Calculations on Zn₃InGaO₆ [R3m, no. 160] with DD-RSH-CAM with spin-orbit coupling yield a computed Eg^dir − Eg (DD-RSH-CAM) of 0.00 eV.